GaTaC2 (space group P63mc), on the lattice of GaVC2
functional: PBEsol
lowest optical-branch frequency at the BZ center (negative for an imaginary mode): 42.61 cm^-1

Al6PAs3Sb2 (space group Pmm2)
functional: PET-MAD-S 1.6+D3(BJ) (machine-learned potential)
lowest optical-branch frequency at the BZ center (negative for an imaginary mode): 53.83 cm^-1

γ-triphosphorus pentanitride (space group Imm2), under 6 GPa pressure
functional: PBEsol
lowest optical-branch frequency at the BZ center (negative for an imaginary mode): 265.9 cm^-1
average ε_∞: 5.484
isotropically averaged refractive index n(λ → ∞): 2.342

rutile stannic oxide, [001] axis strained by +3%, remaining dimensions unchanged
functional: PBE
lowest optical-branch frequency at the BZ center (negative for an imaginary mode): 122.2 cm^-1

caesium antimonide (Cs3Sb) (space group Fm-3m), under 2 GPa pressure
functional: LDA
lowest optical-branch frequency at the BZ center (negative for an imaginary mode): 61.38 cm^-1
birefringence n_∥ − n_⊥ relative to the optic axis: 0.000

SnSi3 (space group P3m1), +1.6% uniaxial strain along [11-20], other dimensions held
functional: GFN1-xTB (tight binding)
lowest optical-branch frequency at the BZ center (negative for an imaginary mode): 56.78 cm^-1

Zr3CN2 (space group C2/m)
functional: PET-OMAD-S (machine-learned potential)
lowest optical-branch frequency at the BZ center (negative for an imaginary mode): 163.3 cm^-1

cubic perovskite strontium titanium oxide, with the lattice vectors of BaTiO3
functional: PBE
lowest optical-branch frequency at the BZ center (negative for an imaginary mode): -249.4 cm^-1

antimony tritelluride (Sb2Te3) (space group R-3m), biaxial ε_∥ = -1%, (0001) plane
functional: CHGNet 0.3.0+D3(BJ) (machine-learned potential)
lowest optical-branch frequency at the BZ center (negative for an imaginary mode): 15.93 cm^-1

SnGe3S2Se2 (space group Pm)
functional: optB88-vdW
lowest optical-branch frequency at the BZ center (negative for an imaginary mode): 29.88 cm^-1

MoTa (space group Cmmm)
functional: PBE
lowest optical-branch frequency at the BZ center (negative for an imaginary mode): 166.8 cm^-1

GaInSe2, 2D sheet, both in-plane lattice constants changed by +1.5%
functional: PBEsol
lowest optical-branch frequency at the BZ center (negative for an imaginary mode): 44.32 cm^-1

YAl4N5 (space group R-3m)
functional: PET-MAD-S 1.6 (machine-learned potential)
lowest optical-branch frequency at the BZ center (negative for an imaginary mode): 121.4 cm^-1

Ga5AlN6 (space group Pm)
functional: PET-OMat-S (machine-learned potential)
lowest optical-branch frequency at the BZ center (negative for an imaginary mode): 122.5 cm^-1

Cs2HfI6 (space group Fm-3m), +1% biaxial strain in the (110) plane
functional: PET-OMAD-S (machine-learned potential)
lowest optical-branch frequency at the BZ center (negative for an imaginary mode): 12.90 cm^-1

VSiC2 (space group P6_3mc)
functional: PET-OMAD-S (machine-learned potential)
lowest optical-branch frequency at the BZ center (negative for an imaginary mode): 118.1 cm^-1